Pt2Ag3 [R-3m] by PET-MAD-S 1.6 (machine-learned potential) (remark: without LO-TO splitting) → highest zone-center phonon 164 cm-1
La2Hf2O5Se2 [I4/mmm, no. 139] by PBEsol (remark: without LO-TO splitting) → highest zone-center phonon 849 cm-1
Pt7Ga2Sn [I4/mmm, no. 139] by PBEsol (remark: without LO-TO splitting) → highest zone-center phonon 247 cm-1
Sc6Sn2O [P-3m1] by MACE-MPA-0 (machine-learned potential) (remark: without LO-TO splitting) → highest zone-center phonon 368 cm-1
Au6AgIn3 [P2_1/m, no. 11] by PBEsol (remark: without LO-TO splitting) → highest zone-center phonon 174 cm-1
LaNiGe [P4/nmm, no. 129] by MACE-MPA-0 (machine-learned potential) (remark: without LO-TO splitting) → highest zone-center phonon 167 cm-1
Cs2PbSn2Te4 [C2/m, no. 12] by PBEsol (remark: without LO-TO splitting) → highest zone-center phonon 161 cm-1
LaIrRhSnP [P4/nmm] by PBEsol (remark: without LO-TO splitting) → highest zone-center phonon 449 cm-1